Computed values

tetragonal ordered Mg<sub>0.75</sub>Zn<sub>0.25</sub>Te (space group I-42m)
functional: DFT-r2SCAN
remark: without LO-TO splitting
highest Γ-point phonon frequency: 274 cm-1